Calculated properties

| Compound | Space group | Functional | Result |
|---|---|---|---|
| Cu4RhZn5 | P4/mmm | MACE-MPA-0 (machine-learned potential) | lowest zone-centre optic mode frequency (negative when imaginary) 63.37 cm⁻¹ |
| GeMgO6Y2 | R-3 | SevenNet-0 (machine-learned potential) | elastic constant C44 52.40 GPa; Hill-averaged Poisson ratio 0.293; polycrystalline longitudinal sound velocity 6.369 km s⁻¹; shear sound speed (polycrystalline) 3.443 km s⁻¹; θ_D^el 508.1 K |